Simulation summary

* a-InGaZnO$_4$ (cooling rate 270 K/ps), In atom (bonded to 6 O; 3.47 Å from the defect) at interstitial H (charge +1; as a hydroxyl; nearest metals Ga at 2.3 Å, Zn at 2.5 Å, Zn at 2.7 Å, In at 2.8 Å and In at 3.5 Å): r²SCAN (remark: such values missed their lab check, which had only other elements; a learned potential made the glass; includes a lasting rearrangement of the glass) ¹¹⁵In nuclear quadrupole coupling constant (C_Q) 202 MHz, asymmetry parameter of the nuclear quadrupole interaction 0.44